Computed values

amorphous form of InGaZnO4, metal with a share of the trapped electrons at an O vacancy holding one H (charge -1; with two electrons trapped on metals) by LAK on r²SCAN geometries (remark: such values missed their lab check; a learned potential made the glass; some sites may ionize in a larger cell; some sites aren't minima in HSE06; some sites include a lasting rearrangement of the glass; most sites are probably less stable than at charge +1) → average absolute value of e²qQ/h (C_Q) for ⁷¹Ga at 36 such sites occupied by gallium 22.0 MHz, minimum magnitude of C_Q(⁷¹Ga) over 36 such Ga sites 10.9 MHz, greatest absolute value of e²qQ/h (C_Q) for ⁷¹Ga among 36 such sites occupied by gallium 41.9 MHz, 1σ spread of the ⁷¹Ga NQCC (C_Q, absolute value) across 36 Ga-occupied sites 7.3 MHz